Calculated properties

Q: What does TASK give for an O vacancy with added S near the interface of amorphous Al2O3 on amorphous InGaZnO4 (0.6 Å into the amorphous Al2O3 from interface 1) (remark: one site in one model; shallow levels aren't counted; includes a wider rearrangement of the stack; its depth differs with its charge)?
A: The equilibrium trap charge state with E_F at E_v of a-InGaZnO4 is 4 e and the q at E_F = E_CBM of amorphous InGaZnO4 is 0.00 e.

Task: estimate the TASK result for an O vacancy with added NH near the interface of amorphous SiO2 on amorphous InGaZnO4 (model 2) (2.3 Å into the amorphous InGaZnO4 from interface 1) (remark: one site in one model; shallow levels aren't counted; the passivant doesn't stay bonded at the defect; includes a wider rearrangement of the stack).
Answer: equilibrium trap charge state with E_F at E_v of a-InGaZnO4 3 e and q at E_F = E_CBM of amorphous InGaZnO4 0.00 e